DFT results

When Ca$_{4}$GeSi (R$\bar{3}$m) is calculated with r2SCAN meta-GGA, the gap slope with pressure is -29.0 meV/GPa, the computed gap slope with log volume is 1.12 eV, the computed least direct gap slope with log volume is 1.13 eV and the hydrostatic bulk modulus is 38.6 GPa.